DFT results

With DFT-PBEsol, we obtain for a (110) slab of ordered Ta0.5Nb0.5W (Fm-3m, #225) (6.8 Å thin film) an electron work function of 4.8 eV.